Computed values

1. monoclinic ZrO2 (P21/c), N on O's site next to N on O's site, charge +1, spin 1/2, on the O site with 3 Zr at a mean 2.09 Å and the O site with 3 Zr at a mean 2.09 Å, about C1 symmetry, nucleus: Zr with 6 O at 2.09 to 2.27 Å and 1 N at 2.22 Å, 3.03 Å from the atom with the most spin: PBEsol on HSE06 geometries (remark: the isotropic part lacks core polarization) b(⁹¹Zr) (axial hf coupling, A∥ = a + 2b) -6.83 MHz